Simulation summary

Within LDA, wurtzite GaN with 8.33% Ca and 8.33% Ti on the cation sublattice ((0001) film at 0% biaxial strain, one quasi-random Ga40Ca4Ti4N48 cell) (remark: the same calculation in r2SCAN+rVV10 missed its lab check) is found to have an ordinary component of the high-frequency dielectric tensor, E ⊥ c of 6.16 and an electronic contribution-only relative permittivity ε_∞,33, 3 ∥ c of 6.43.